Computed values

Formula  Symmetry  System  Theory  Result  measured
Fe2AsI  #187  -  PBEsol  heat of formation 0.14 eV/atom  -
CaCd4La  #216  on the lattice of BaCd4La  PBEsol  avg. NN distance rNN 3.215 Å; avg. NN distance at the Ca site (16 neighbors) 3.614 Å  -
B2 PdAl  #221  -  PBEsol  heat of formation -0.87 eV/atom  PdAl (phase not stated): formation enthalpy -39 kcal/mol (298 K)
AgInS2  #140  -  MACE-MPA-0 (machine-learned potential)  heat of formation -0.21 eV/atom  -